Within DFT-PBEsol, BeZnSeTe in P3m1 (-1.5% biaxial strain in the (0001) plane, other dimensions held) is found to have a strain energy of 5.906 meV/atom and an average in-plane normal stress (+ tensile, − compressive) of -2.491 GPa.